First-principles data

Formula; Space group; Method; Remark; Result
MgCu2SiSe2S2; C2, no. 5; r2SCAN meta-GGA; -; B_0 74 GPa
ordered scheelite-type Mo2FeBi3O12; -; r2SCAN meta-GGA; -; ΔE_f -1.78 eV/atom
Dy2Ge2O7; C2/m, no. 12; HSE06 hybrid DFT; 4f moments left out; total magnetic moment per atom 0.00 μB per atom
Fe2YSi2; I4/mmm, no. 139; r²SCAN+rVV10, from the optical spectrum; -; intraband plasma frequency 3.95 eV